Formula; Symmetry; Case; Theory; Remark; Net spin moment of the cell [μB]; Largest spin moment on one atom [μB]
Zr3S4Se2; P-3m1; vanadium at the Zr position (next to 6 S), 16.7% V; LDA+U; doubtful: the moment doesn't fit the electron count, so bands are partly filled on this k-mesh; 1.154; 1.396
ZnMoO4; P21/c; Nb substituting for Mo, 1 in 4; DFT-PBEsol; -; 1; 0.214
LiUN2; I41/amd; Y_U defect, 12.5% Y; HISS; -; 5; 0.894
scheelite-type BaWO4; -; Sc_Ba defect, 1 in 8; optB88-vdW; -; 1; 0.367